yttrium oxide (Y2O3), migration of the oxygen vacancy, bixbyite, 2+ charge state by CCSD(T) embedded in RPA+ (remark: not checked against measurements) => migration barrier (one hop, over the third shortest distance, 3.12 Å) 0.58 eV
silicon carbide (SiC), migration of the platinum interstitial, 3C, neutral charge state by CCSD(T) embedded in RPA+ (remark: this method missed its lab check) => migration barrier (in all three dimensions) 2.37 eV